Calculated properties

Formula; Symmetry; Theory; Density [g/cm³]; Energy above competing phases [meV/atom]; Cohesive energy [eV/atom]
Gd₂SnO₂Br₄; No. 164; r2SCAN+rVV10; 5.80; 69; 4.98